First-principles data

[TM] KMo2O2Cl7 in C2/c: largest spin moment on one atom = 0.810 μB
[LDA] silver cadmium aluminum sulfide (AgCd₂AlS₄) in I4̄2m, (100) facet, 5.7 Å thick film (remark: doubtful: it includes the strain energy of another functional's geometry): surface energy = 0.79 J/m²
[HSE06] RaAs₂O₆ in P3̄1m: calculated band gap = 5.23 eV
[r2SCAN+SOC] calcium iridium germanide (Ca₃Ir₂Ge₄) in C2/m, (010) facet, 8.6 Å thick film (remark: doubtful: it includes the strain energy of another functional's geometry): surface energy = 1.03 J/m²
[HSE06] strontium lanthanum copper selenide (SrLaCuSe₃) in P2₁/m, (010) facet, 10.3 Å thick film: ionization energy = 5.51 eV
[PET-OMat-S (machine-learned potential)] titanium manganese iridium germanide (TiMnIrGe) in F4̄3m, neutral antisite germanium on the iridium sublattice, pure-element reservoirs, 32-atom supercell: formation energy = 3.04 eV
[HSE06] lead cadmium sulfide (Pb₃CdS₄) in Imm2, (100) facet, 10.1 Å thick film: ionization energy = 5.34 eV
[HISS+SOC] LiZrRhSn intermetallic in F4̄3m, (110) facet, 4.5 Å thick film: calculated band gap = 0.66 eV
[PBEsol] AgPSe in Pnma, (100) facet, 6.1 Å thick film: calculated band gap = 0.00 eV
[r2SCAN] barium gold silicide (BaAu₃Si) in I4mm, (100) facet, 9.3 Å thick film: surface energy = 0.72 J/m²
[PBEsol] La₂Cu₄Zn₃In intermetallic in P4̄m2, neutral vacant copper site (site 2 of 3), supercell of 30 atoms: density of states within about 0.4 eV of the Fermi level = 0.664 states/eV per atom
[r2SCAN] Pd₂SiGe₅P₄ in P1: volume = 18.5 Å³ per atom
[BLYP] W₂RuIr₄Cu intermetallic in P3m1: density of states within about 0.2 eV of the Fermi level = 0.761 states/eV per atom
[HSE06] titanium tungsten oxide (TiWO₃) in C2/m, (100) facet, 15.6 Å thick film (remark: doubtful: it includes the strain energy of another functional's geometry): surface energy = 1.09 J/m²
[LDA] NbRhAu in I4mm, (110) surface, 9.5 Å film: work function = 5.15 eV
[SG4] Pd₆CuBi intermetallic in P4/mmm, bismuth-site antimony, 1 out of 4 (remark: doubtful: it includes the strain energy of another functional's geometry): substitution energy = -0.70 eV